Computed values

LAK predicts that Mg_Hf in the TiN(001)–m-HfO2(010)–TiN(001) capacitor stack (site in the monoclinic-phase HfO2 film with 7 O bonds, 3.2 Å from the electrode's outermost plane at interface 1, 9.4×10¹³ cm⁻²) (remark: one site in one model; only its sign was checked against measurements) has a change in electron barrier height, ΔΦB,n (positive = higher EWF) of 0.41 eV.